DFT results

Task: estimate the r²SCAN result for hexagonal SrNi<sub>3</sub>Ge<sub>2</sub> [P6<sub>3</sub>/mmc, #194] (anion: Ge).
Answer: ΔE<sub>hydrolysis</sub> (to GeH<sub>4</sub>) -1.81 eV per H₂O

Task: estimate the r²SCAN result for Tb4GeSi3 [Pmm2] (anion: Ge).
Answer: ΔE<sub>hydrolysis</sub> (to GeH<sub>4</sub>) -2.18 eV per H₂O

Q: What does r²SCAN give for monoclinic Sc<sub>2</sub>Ti<sub>3</sub>Ge<sub>4</sub> [P2<sub>1</sub>/c, #14] (anion: Ge)?
A: The ΔE<sub>hydrolysis</sub> (to GeH<sub>4</sub>) is -2.15 eV per H₂O.

Task: estimate the r²SCAN result for tetragonal ScNi<sub>4</sub>Ge<sub>2</sub> [P4<sub>2</sub>/mnm, #136] (anion: Ge).
Answer: ΔE<sub>hydrolysis</sub> (to GeH<sub>4</sub>) -1.84 eV per H₂O